With the RPA on a reaction (on r²SCAN's orbitals, with some energies from r²SCAN+rVV10), we obtain for Sr2RhGa in R3m (remark: from its rivals) a −ΔE_RPA for N2 uptake of 3.90 eV per molecule.